We ran PBEsol+D3 on LaF2I (space group No. 166) and found that its wavenumber of the lowest-lying optical phonon at the Brillouin zone centre (negative if imaginary) is 45.92 cm-1.